First-principles data

Calculations on Sb replacing As (Sb_As) (8-fold site) in Ca₆As₃O₂ (#69) (sublattice concentration 1/9) with PET-OMat-S (machine-learned potential) yield a substitution energy E_sub of 0.64 eV.
With r2SCAN+SOC, we obtain for As replacing Te (As_Te) in stannite-type Cu₂CdGeTe₄ (sublattice concentration 1/16) (remark: doubtful: it includes the strain energy of another functional's geometry) a substitution energy E_sub of 0.54 eV.
With HSE06, we obtain for Ta substituting for Ti (next to 8 Ir and 4 Ti) in Ti5MnIr6 (P2/m) (1 in 10) (remark: not the ground state; doubtful: it includes the strain energy of another functional's geometry) a substitution energy E_sub of 0.77 eV.
With PET-OMat-S (machine-learned potential), we obtain for Ni substituting for Pd (next to 1 Te) in Pd13Te3 (Fd-3m) (1 in 26) a substitution energy E_sub of 0.49 eV.
Calculations on Si replacing Ge (Si_Ge) (9-fold site) in Ta₄Pt₅Ge₅ (#1) (sublattice concentration 1/10) with r2SCAN yield a substitution energy E_sub of -0.22 eV.
Calculations on Te replacing P (Te_P) (8-fold site) in Zr₃Pd₄P₄ (#71) (sublattice concentration 1/12) with HSE06 yield a substitution energy E_sub of 1.29 eV.
With PBEsol, we obtain for Ga replacing In (Ga_In) in YSc₂InN₄ (#47) (sublattice concentration 1/4) a substitution energy E_sub of -0.43 eV.
With MACE-MPA-0 (machine-learned potential), we obtain for Sn substituting for Al in LaAg3Al (I4mm) (1 in 5) a substitution energy E_sub of -0.19 eV.
Calculations on As substituting for Te (site 5 of 5) in MgCd4Te5 (R3m) (1 in 20) with r2SCAN+D3(BJ) (remark: doubtful: it includes the strain energy of another functional's geometry) yield a substitution energy E_sub of 1.77 eV.
Calculations on N replacing O (N_O) (next to 2 Mo) in molybdenum trioxide (MoO₃) (#52) (sublattice concentration 1/24) with LDA (remark: doubtful: it includes the strain energy of another functional's geometry) yield a substitution energy E_sub of 4.65 eV.
With r2SCAN, we obtain for Ti replacing Ni (Ti_Ni) in L12 MnNi₃ (#221) (sublattice concentration 1/24) (remark: doubtful) a substitution energy E_sub of -0.40 eV.
Calculations on Pb replacing Ga (Pb_Ga) in Zr₅Co₂Ga (#140) (sublattice concentration 1/4) with PET-MAD-S 1.6 (machine-learned potential) (remark: doubtful: it relaxed to a cell whose proportions differ from the given one's by over 8%) yield a substitution energy E_sub of 0.32 eV.
With LDA, we obtain for K replacing Ag (K_Ag) in AgBS₂ (#161) (sublattice concentration 1/6) (remark: doubtful: it includes the strain energy of another functional's geometry) a substitution energy E_sub of -2.45 eV.
With r2SCAN+D3(BJ)-ATM, we obtain for Se replacing O (Se_O) (4-fold site) in perovskite lanthanum titanium trioxide (#62) (sublattice concentration 1/24) (remark: doubtful: it includes the strain energy of another functional's geometry) a substitution energy E_sub of 5.54 eV.
With HSE06, we obtain for Sb replacing N (Sb_N) (next to 2 Ge and 1 Hf) in HfGeN₂O (#8) (sublattice concentration 1/14) a substitution energy E_sub of 1.55 eV.
Calculations on Al replacing Nb (Al_Nb) in cubic BaNbO₃ (sublattice concentration 1/7) with PET-MAD-S 1.6 (machine-learned potential) yield a substitution energy E_sub of -0.78 eV.
With PBEsol, we obtain for Ga substituting for Sn (site 3 of 3) in Sn3Ge2Si7 (P3m1) (1 in 9) (remark: doubtful) a substitution energy E_sub of -0.18 eV.
With HSE06, we obtain for Ga replacing Sn (Ga_Sn) in SnGe₅SeTe₅ (#6) (sublattice concentration 1/4) (remark: doubtful: it includes the strain energy of another functional's geometry) a substitution energy E_sub of 0.16 eV.
With PBEsol, we obtain for Mg replacing Ag (Mg_Ag) in RbAgHgSe₂ (#12) (sublattice concentration 1/6) a substitution energy E_sub of -1.51 eV.
Calculations on S replacing Se (S_Se) (site 2 of 3) in Na₂GeSe₃ (#14) (sublattice concentration 1/12) with vdW-DF3-opt2 (remark: doubtful: it includes the strain energy of another functional's geometry) yield a substitution energy E_sub of -0.28 eV.
Calculations on Si substituting for Ga in GaAl3N4 (P21) (1 in 4) with PBEsol yield a substitution energy E_sub of 0.97 eV.
With TM, we obtain for Cu substituting for Si in orthorhombic BeSiN2 (Pna21) (1 in 8) (remark: doubtful: it includes the strain energy of another functional's geometry) a substitution energy E_sub of 7.73 eV.
With HSE06, we obtain for Li substituting for Cu in Rh4CuAl3 (Pmmm) (1 in 4) a substitution energy E_sub of -0.65 eV.
With HSE06, we obtain for Pd replacing Al (Pd_Al) in rhombohedral perovskite BiAlO₃ (sublattice concentration 1/8) a substitution energy E_sub of 8.09 eV.